DFT results

Li$_{3}$Ti$_{6}$B$_{14}$ in R$\bar{3}$m, No. 166 by r2SCAN => density ρ 3.46 g/cm3, signed distance to the hull of all other phases (positive above) 5 meV atom⁻¹, atomization energy per atom 6.11 eV/atom, Fermi-level density of states 0.11 per eV per atom
K$_{4}$MgTe$_{3}$ in P2$_{1}$, No. 4 by HSE06 => calculated min. direct gap 2.72 eV, calculated band gap with SOC 2.51 eV
Ni$_{7}$Ge$_{3}$ in C2/c, No. 15 by r2SCAN => elastic shear modulus 77 GPa, elastic modulus (E) 203 GPa
Pd$_{2}$TlP$_{2}$ in I4/mmm, No. 139 by r2SCAN => net magnetic moment μ 0.00 Bohr magnetons per atom
MgZnSi2O6 in R3, (11-20) surface by r2SCAN => surface energy 1.27 J/m2
KBe$_{4}$P$_{3}$ in P4/mmm, No. 123 by r2SCAN => density ρ 2.22 g/cm3, signed distance to the hull of all other phases (positive above) -45 meV atom⁻¹, atomization energy per atom 3.76 eV/atom
TaMnCo$_{2}$ in Fm$\bar{3}$m, No. 225 by r2SCAN => formation energy from the elements -0.29 eV/atom
MgZn4Se5 in Pmn21 by r2SCAN => calculated band gap 1.91 eV
Lu$_{6}$Ta$_{3}$C$_{8}$ in P$\bar{3}$1m, No. 162 by r2SCAN (remark: the magnetic order is undecided) => highest magnetic moment on any atom 0.04 μ_B, saturation magnetization 0.04 T, magnitude of the spin polarisation of the Fermi-level density of states 10 %
YbY2HfSe6 in R3 by HSE06 => calculated min. direct gap 1.72 eV, calculated band gap with SOC 1.13 eV
pyrochlore lutetium pyrogermanate by G0W0 with spin-orbit coupling => calculated band gap 5.84 eV
Zr$_{2}$Ta$_{2}$C$_{3}$ in R$\bar{3}$m, No. 166 by r2SCAN => net magnetic moment μ 0.00 Bohr magnetons per atom
vanadium(II) phosphate in Cmce, No. 64 by HSE06 (on a learned potential's structures, which DFT didn't relax again where its forces were small, with any size correction from that potential's own relaxations, and in HSE06's lattice) (remark: here with no correction for the supercell's size) => HSE06 migration barrier of interstitial Cu along the lowest-energy path 1.14 eV
Co$_{4}$Ge in P2$_{1}$3, No. 198 by r2SCAN => net magnetic moment μ 1.36 Bohr magnetons per atom
Na$_{3}$In$_{2}$AlTe$_{6}$ in I$\bar{4}$2d, No. 122 by r2SCAN+rVV10 => net magnetic moment μ 0.00 Bohr magnetons per atom
GdInTeO$_{6}$ in P321, No. 150 by BEEF-vdW, with faces that a learned potential relaxed and DFT didn't => formation energy of a 5 nm nanoparticle from MLIP-relaxed slabs (no DFT relaxation) -1.789 eV/atom
MgSc$_{2}$Te$_{4}$ in Pnma, No. 62, H interstitial by r2SCAN+rVV10, against HSE06's band edges => defect donor level below the conduction band edge 0.86 eV, energy of the defect's acceptor level (E$_{VBM}$ = 0) 0.55 eV, deepest defect level measured from the nearest band edge 0.55 eV, formation energy of H_i⁺ at the VBM 1.22 eV
CoHPO3·H2O in P1 by r2SCAN+U+rVV10 => elastic shear modulus 7 GPa, elastic modulus (E) 20 GPa
(1 0 0)-oriented Sc$_{3}$Ga$_{5}$O$_{12}$ surface in P2$_{1}$/m, No. 11, another cut by r2SCAN => surface energy 0.77 J/m2
ZnNiPt3O8 in R-3m by r2SCAN+U => elastic shear modulus 52 GPa, elastic modulus (E) 133 GPa
La$_{8}$Ru$_{2}$Bi$_{7}$ in R$\bar{3}$m, No. 166 by r2SCAN => net magnetic moment μ 0.00 Bohr magnetons per atom
Ta2OsAl3 in P63/mmc by r2SCAN => average formation energy E$_{f}$ for a vacancy set 2.38 eV
Ba$_{9}$Bi$_{2}$S$_{6}$ in P$\bar{3}$1m, No. 162 by r2SCAN+rVV10 => density ρ 4.70 g/cm3, signed distance to the hull of all other phases (positive above) 94 meV atom⁻¹, atomization energy per atom 4.54 eV/atom
BaCa$_{2}$N$_{2}$ in P$\bar{3}$m1, No. 164 by r2SCAN => formation energy from the elements -0.77 eV/atom
LaAuO$_{2}$ in R$\bar{3}$m, No. 166 by HSE06 => net magnetic moment μ 0.00 Bohr magnetons per atom
GdSn$_{2}$TaV$_{8}$O$_{28}$ in Pc, No. 7 by r2SCAN => formation energy from the elements -2.56 eV/atom
Sr$_{4}$Nb$_{4}$O$_{13}$(O$_{2}$) in P2$_{1}$, No. 4, no spin by r2SCAN => calculated band gap 2.81 eV
CsTa14W20Sb4 in P4/mmm by r2SCAN => formation energy from the elements -0.13 eV/atom
InAlI$_{4}$ in I$\bar{4}$, No. 82 by HSE06 => calculated band gap 3.87 eV
Pt$_{7}$Au$_{3}$Se$_{20}$ in P2/m, No. 10 by r2SCAN+rVV10 => density ρ 9.43 g/cm3, signed distance to the hull of all other phases (positive above) 48 meV atom⁻¹, atomization energy per atom 3.86 eV/atom, Fermi-level density of states 0.40 per eV per atom
Zn$_{3}$O$_{2}$F$_{2}$ in F$\bar{4}$3m, No. 216 by HSE06 => atomic volume 11.7 Å^3/atom
Ba$_{2}$Ru$_{3}$O$_{10}$ in C2/m, No. 12 by r2SCAN => elastic shear modulus 54 GPa, elastic modulus (E) 139 GPa